Calculated properties

Crystal	Case	Method	Result
AlK<sub>2</sub>F<sub>6</sub>	(10-10)-oriented film, thickness t ≈ 10 Å (ordered-cell indices), Cs substitution at the outermost K sites	TM	density of states within about 0.2 eV of the Fermi level 1.507 states/eV per atom
Sn<sub>2</sub>SrSe<sub>3</sub>	(010)-oriented film, thickness ≈ 11 Å, indices referred to the ordered cell	PBEsol	electron affinity 3.68 eV